LDA (VWN) gives MgBeSnPbP4 in I-4, no. 82 (remark: doubtful: it includes the strain energy of another functional's geometry) an alloy formation enthalpy from the I-4 parent compounds MgBeSn2P4 and MgBePb2P4 of 6.225 meV per atom.